DFT results

With harmonic transition-state theory on r²SCAN+rVV10//rev-vdW-DF2, we obtain for Ti(NH₂)Br₃(ad) → Ti(HBr)(NH)Br₂(ad) on TiN(100) (N/Ti-terminated) (remark: the same calculation in rev-vdW-DF2 missed its lab check on barriers) a base-10 logarithm of the forward reaction rate constant in s⁻¹ at 200 °C of -16.4, a base-10 logarithm of the forward reaction rate constant in s⁻¹ at 300 °C of -10.9, a base-10 logarithm of the forward reaction rate constant in s⁻¹ at 400 °C of -7.0 and a 300 °C reverse rate constant, log10(k/s⁻¹) of 9.1. With harmonic transition-state theory on rev-vdW-DF2, we obtain for the surface reaction Al(CH₃)₃Cl(ads) + TaCl₄(ads) → Al(CH₃)₂Cl(ads) + Ta(CH₃)Cl₄(ads) on Al-terminated Al₃Ta(110) (remark: this method missed its lab check on barriers; the program warned about an electronic state) a log10 of the forward rate constant in site⁻¹ s⁻¹ at 200 °C and unit coverages of -2.6, a log10 of the forward rate constant in site⁻¹ s⁻¹ at 300 °C and unit coverages of -0.1 and a log10 of the forward rate constant in site⁻¹ s⁻¹ at 400 °C and unit coverages of 1.7. With harmonic transition-state theory on optB88-vdW//rev-vdW-DF2, we obtain for the HCN* → CN* + H* step on the Si-terminated RhSi(011) slab (MnP prototype, axes b < a < c) (remark: the same calculation in rev-vdW-DF2 missed its lab check on barriers) a base-10 logarithm of the forward reaction rate constant in s⁻¹ at 200 °C of 4.1, a base-10 logarithm of the forward reaction rate constant in s⁻¹ at 300 °C of 5.7, a base-10 logarithm of the forward reaction rate constant in s⁻¹ at 400 °C of 6.9, a log10 kb (s⁻¹ per site, unit coverages) at 300 °C of 2.8 and a reactive sticking coefficient at 300 °C (log10) of -2.7. With harmonic transition-state theory on rev-vdW-DF2, we obtain for the reaction AlH(iPr-amd)* → Al(iPr-amd)* + H* on Al/Ni-terminated NiAl(110) (iPr-amd: N,N'-diisopropylacetamidinate) (remark: this method missed its lab check on barriers) a base-10 logarithm of the forward reaction rate constant in s⁻¹ at 200 °C of 12.1, a base-10 logarithm of the forward reaction rate constant in s⁻¹ at 300 °C of 12.3, a base-10 logarithm of the forward reaction rate constant in s⁻¹ at 400 °C of 12.4 and a log10 kb (s⁻¹ per site, unit coverages) at 300 °C of 11.4. With harmonic transition-state theory on r²SCAN+rVV10//rev-vdW-DF2, we obtain for the surface reaction MoI₄* + Si* → MoI₃* + SiI* on the Si-terminated Mo₃Si(110) surface (remark: the same calculation in rev-vdW-DF2 missed its lab check on barriers; only an estimate, as no saddle converged) a log10 of the forward rate constant in site⁻¹ s⁻¹ at 200 °C and unit coverages of 7.4, a log10 of the forward rate constant in site⁻¹ s⁻¹ at 300 °C and unit coverages of 8.3, a log10 of the forward rate constant in site⁻¹ s⁻¹ at 400 °C and unit coverages of 9.0 and a log10 kb (s⁻¹ per site, unit coverages) at 300 °C of 3.5. Calculations on the reaction Rh(EtCp)(chd)* → Rh(EtCp)* + chd* on Rh(211) (chd: 1,3-cyclohexadiene) with harmonic transition-state theory on RPBE//rev-vdW-DF2 (remark: DFT didn't follow the whole path) yield a base-10 logarithm of the forward reaction rate constant in s⁻¹ at 200 °C of 13.0, a base-10 logarithm of the forward reaction rate constant in s⁻¹ at 300 °C of 13.1, a base-10 logarithm of the forward reaction rate constant in s⁻¹ at 400 °C of 13.1, a log10 kb (s⁻¹ per site, unit coverages) at 300 °C of -5.7 and a reactive sticking coefficient at 300 °C (log10) of -1.1. With harmonic transition-state theory on optB88-vdW//rev-vdW-DF2, we obtain for the reaction cyclo[C(CHC)CCCHCH]* → cyclo[CCCCHCH]* + CHC* on Al-terminated RuAl(100) (remark: the same calculation in rev-vdW-DF2 missed its lab check on barriers) a base-10 logarithm of the forward reaction rate constant in s⁻¹ at 200 °C of -4.2, a base-10 logarithm of the forward reaction rate constant in s⁻¹ at 300 °C of -1.2, a base-10 logarithm of the forward reaction rate constant in s⁻¹ at 400 °C of 0.9 and a log10 kb (s⁻¹ per site, unit coverages) at 300 °C of 7.2. Calculations on the reaction cyclo[C(CH3)CH2CH2CHCH]* → MeCpH* + H* on Ir(211) (MeCpH: 1-methylcyclopentadiene) with harmonic transition-state theory on rev-vdW-DF2 (remark: this method missed its lab check on barriers) yield a base-10 logarithm of the forward reaction rate constant in s⁻¹ at 200 °C of 12.4, a base-10 logarithm of the forward reaction rate constant in s⁻¹ at 300 °C of 12.4, a base-10 logarithm of the forward reaction rate constant in s⁻¹ at 400 °C of 12.4 and a log10 kb (s⁻¹ per site, unit coverages) at 300 °C of 4.7. With harmonic transition-state theory on rev-vdW-DF2, we obtain for the reaction Mo((CH3)3CN)2(N(CH3)2)* → Mo((CH3)3CN)2* + N(CH3)2* on Mo(110) (remark: this method missed its lab check on barriers) a base-10 logarithm of the forward reaction rate constant in s⁻¹ at 200 °C of 8.4, a base-10 logarithm of the forward reaction rate constant in s⁻¹ at 300 °C of 9.2 and a base-10 logarithm of the forward reaction rate constant in s⁻¹ at 400 °C of 9.8. Calculations on the reaction cyclo[C(CH2CH3)(SiH3)CHCHCHCH]* → cyclo[C(CH2CH3)(SiH2)CHCHCHCH]* + H* on Ni/Si-terminated NiSi(010) (axes b < a < c) with harmonic transition-state theory on RPBE//rev-vdW-DF2 yield a base-10 logarithm of the forward reaction rate constant in s⁻¹ at 200 °C of 12.5, a base-10 logarithm of the forward reaction rate constant in s⁻¹ at 300 °C of 12.6, a base-10 logarithm of the forward reaction rate constant in s⁻¹ at 400 °C of 12.7, a log10 kb (s⁻¹ per site, unit coverages) at 300 °C of 8.5 and a reactive sticking coefficient at 300 °C (log10) of -0.2. Calculations on the surface reaction CCCCC_ads → CCC_ads + C2_ads at the Al-terminated (001) surface of θ-CuAl₂ with harmonic transition-state theory on optB88-vdW//rev-vdW-DF2 (remark: the same calculation in rev-vdW-DF2 missed its lab check on barriers; the surface itself rearranges) yield a base-10 logarithm of the forward reaction rate constant in s⁻¹ at 200 °C of -1.9, a base-10 logarithm of the forward reaction rate constant in s⁻¹ at 300 °C of 0.6, a base-10 logarithm of the forward reaction rate constant in s⁻¹ at 400 °C of 2.4 and a log10 kb (s⁻¹ per site, unit coverages) at 300 °C of 3.7. With harmonic transition-state theory on RPBE//rev-vdW-DF2, we obtain for the reaction AlCl3F* → AlCl3* + F* on Al-terminated γ-TiAl(110) a base-10 logarithm of the forward reaction rate constant in s⁻¹ at 200 °C of 10.7, a base-10 logarithm of the forward reaction rate constant in s⁻¹ at 300 °C of 11.1, a base-10 logarithm of the forward reaction rate constant in s⁻¹ at 400 °C of 11.4 and a log10 kb (s⁻¹ per site, unit coverages) at 300 °C of 10.2. Calculations on the surface reaction Ta(NH₂)Br₂(ads) → Ta(HBr)(NH)Br(ads) on N-terminated ε-TaN(10-11) with harmonic transition-state theory on RPBE//rev-vdW-DF2 (remark: only an estimate, as no saddle converged) yield a base-10 logarithm of the forward reaction rate constant in s⁻¹ at 200 °C of -1.9, a base-10 logarithm of the forward reaction rate constant in s⁻¹ at 300 °C of 0.7, a base-10 logarithm of the forward reaction rate constant in s⁻¹ at 400 °C of 2.6 and a 300 °C reverse rate constant, log10(k/s⁻¹) of 11.8. Calculations on the reaction Ti(N(CH3)2)4* → Ti(CH3NCH2)(N(CH3)2)3* + H* on Al-terminated Al3Ti(110) with harmonic transition-state theory on r²SCAN+rVV10//rev-vdW-DF2 (remark: the same calculation in rev-vdW-DF2 missed its lab check on barriers; the barrier may be too low, as DFT didn't follow the whole path) yield a base-10 logarithm of the forward reaction rate constant in s⁻¹ at 200 °C of 0.7, a base-10 logarithm of the forward reaction rate constant in s⁻¹ at 300 °C of 3.0, a base-10 logarithm of the forward reaction rate constant in s⁻¹ at 400 °C of 4.6, a log10 kb (s⁻¹ per site, unit coverages) at 300 °C of 3.1 and a reactive sticking coefficient at 300 °C (log10) of -6.1. With harmonic transition-state theory on rev-vdW-DF2, we obtain for bond scission in SiFCH₃* giving CH₃* and SiF* on C49-TiSi₂(021) terminated by Si atoms (lattice constants a < c < b) (remark: this method missed its lab check on barriers) a base-10 logarithm of the forward reaction rate constant in s⁻¹ at 200 °C of 0.1, a base-10 logarithm of the forward reaction rate constant in s⁻¹ at 300 °C of 2.2, a base-10 logarithm of the forward reaction rate constant in s⁻¹ at 400 °C of 3.7 and a log10 kb (s⁻¹ per site, unit coverages) at 300 °C of -1.3. With harmonic transition-state theory on RPBE//rev-vdW-DF2, we obtain for *Al(CH₃)₃Cl → *Al(CH₃)₃ + *Cl over Ru(0001) (remark: a bond is so stretched that an adsorbate may be little more than its pieces; the barrier may be far too high, as the path may not begin at the reactant's lowest pose; further bonds break past the saddle) a base-10 logarithm of the forward reaction rate constant in s⁻¹ at 200 °C of 2.1, a base-10 logarithm of the forward reaction rate constant in s⁻¹ at 300 °C of 4.3 and a base-10 logarithm of the forward reaction rate constant in s⁻¹ at 400 °C of 5.9. With harmonic transition-state theory on rev-vdW-DF2, we obtain for adsorbed NbF₅ + adsorbed H → adsorbed NbF₄ + adsorbed HF on Si-terminated NbSi₂(10-12) (remark: this method missed its lab check on barriers; the saddle is only one stage's, and another may be higher; the barrier may be too low, as DFT didn't follow the whole path; DFT didn't follow the whole path) a log10 of the forward rate constant in site⁻¹ s⁻¹ at 200 °C and unit coverages of -5.8, a log10 of the forward rate constant in site⁻¹ s⁻¹ at 300 °C and unit coverages of -2.3, a log10 of the forward rate constant in site⁻¹ s⁻¹ at 400 °C and unit coverages of 0.2 and a log10 kb (s⁻¹ per site, unit coverages) at 300 °C of 2.7. Calculations on the reaction SiFI* → SiI* + F* on Si-terminated ZrSi2(021) (axes c < a < b) with harmonic transition-state theory on r²SCAN+rVV10//rev-vdW-DF2 (remark: the same calculation in rev-vdW-DF2 missed its lab check on barriers) yield a base-10 logarithm of the forward reaction rate constant in s⁻¹ at 200 °C of 4.9, a base-10 logarithm of the forward reaction rate constant in s⁻¹ at 300 °C of 6.3, a base-10 logarithm of the forward reaction rate constant in s⁻¹ at 400 °C of 7.2 and a log10 kb (s⁻¹ per site, unit coverages) at 300 °C of 2.9. Calculations on splitting of chemisorbed CNH₂ into adsorbed CNH and a hydrogen adatom on Si-terminated MoSi₂(112) with the tetragonal structure with harmonic transition-state theory on rev-vdW-DF2 (remark: this method missed its lab check on barriers) yield a base-10 logarithm of the forward reaction rate constant in s⁻¹ at 200 °C of 1.8, a base-10 logarithm of the forward reaction rate constant in s⁻¹ at 300 °C of 3.8, a base-10 logarithm of the forward reaction rate constant in s⁻¹ at 400 °C of 5.2 and a log10 kb (s⁻¹ per site, unit coverages) at 300 °C of 2.3. Calculations on the reaction Al(CH3CH(CH2)CH3)3Cl* → Al(CH3CH(CH2)CH3)3* + Cl* on Al/Co-terminated CoAl(110) with harmonic transition-state theory on rev-vdW-DF2 (remark: this method missed its lab check on barriers; the program warned about an electronic state; the barrier may be too low, as DFT didn't follow the whole path) yield a base-10 logarithm of the forward reaction rate constant in s⁻¹ at 200 °C of 10.2, a base-10 logarithm of the forward reaction rate constant in s⁻¹ at 300 °C of 10.7, a base-10 logarithm of the forward reaction rate constant in s⁻¹ at 400 °C of 11.0 and a log10 kb (s⁻¹ per site, unit coverages) at 300 °C of 6.0. With harmonic transition-state theory on r²SCAN+rVV10//rev-vdW-DF2, we obtain for the reaction Ir(C2H4)2(Cp)* + H* → Ir(C2H4)2* + CpH* on Si-terminated IrSi(011) (axes b < a < c) (remark: the same calculation in rev-vdW-DF2 missed its lab check on barriers; an adsorbed state has a lower form, perhaps behind a barrier; the path may rise further; only an estimate, as no saddle converged) a log10 of the forward rate constant in site⁻¹ s⁻¹ at 200 °C and unit coverages of 0.5, a log10 of the forward rate constant in site⁻¹ s⁻¹ at 300 °C and unit coverages of 2.8 and a log10 of the forward rate constant in site⁻¹ s⁻¹ at 400 °C and unit coverages of 4.4. With harmonic transition-state theory on optB88-vdW//rev-vdW-DF2, we obtain for the reaction SiH4* + Cl* → SiH3* + HCl* on Ni-terminated δ-Ni2Si(100) (axes b < a < c) (remark: the same calculation in rev-vdW-DF2 missed its lab check on barriers) a log10 of the forward rate constant in site⁻¹ s⁻¹ at 200 °C and unit coverages of 2.7, a log10 of the forward rate constant in site⁻¹ s⁻¹ at 300 °C and unit coverages of 4.5, a log10 of the forward rate constant in site⁻¹ s⁻¹ at 400 °C and unit coverages of 5.8 and a log10 kb (s⁻¹ per site, unit coverages) at 300 °C of 10.2. With harmonic transition-state theory on rev-vdW-DF2, we obtain for ZnCl* → Zn* + Cl* on Cu(111) (remark: this method missed its lab check on barriers) a base-10 logarithm of the forward reaction rate constant in s⁻¹ at 200 °C of 9.8, a base-10 logarithm of the forward reaction rate constant in s⁻¹ at 300 °C of 10.2, a base-10 logarithm of the forward reaction rate constant in s⁻¹ at 400 °C of 10.5 and a log10 kb (s⁻¹ per site, unit coverages) at 300 °C of 11.9. Calculations on the reaction Al(CH3)ClI* → Al(CH3)Cl* + I* on Al/Sc-terminated Al3Sc(111) with harmonic transition-state theory on optB88-vdW//rev-vdW-DF2 (remark: the same calculation in rev-vdW-DF2 missed its lab check on barriers) yield a base-10 logarithm of the forward reaction rate constant in s⁻¹ at 200 °C of 12.0, a base-10 logarithm of the forward reaction rate constant in s⁻¹ at 300 °C of 12.1, a base-10 logarithm of the forward reaction rate constant in s⁻¹ at 400 °C of 12.2, a log10 kb (s⁻¹ per site, unit coverages) at 300 °C of 10.7 and a reactive sticking coefficient at 300 °C (log10) of 0.0.